At the r2SCAN level, orthorhombic Hf2Sb (Pnnm) shows a volume per atom of 22.4 Å^3/atom.
At the r2SCAN+rVV10 level, the (010) surface of AcTaO4 (P2/c) shows an E_vac − E_VBM of 6.54 eV.
According to r2SCAN, monoclinic Cl6Mg2Ru (C2/m) has a G-modulus of 11 GPa and a Young modulus of 27 GPa.
According to r2SCAN, rhombohedral O2Zr3 (R-3c) has an E_f of -2.29 eV atom⁻¹.
At the r2SCAN+U+rVV10 level, Cu19O10 (P2/m) shows an E_f of -0.55 eV atom⁻¹.
According to r2SCAN, a (001) slab of tetragonal AuPt3 (P4/mmm) has a H adsorption energy (r2SCAN) of -0.05 eV, a S adsorption energy (r2SCAN) of -0.47 eV and a r²SCAN adsorption energy difference ΔE_H* − ΔE_S* of 0.42 eV.
At the r2SCAN level, trigonal In5O18Sc3Sn2Zn2 (P3) shows an E_f of -2.28 eV atom⁻¹.
According to r2SCAN+rVV10, Ca2BeAs2 (Ibam) has a volume per atom of 21.6 Å^3/atom.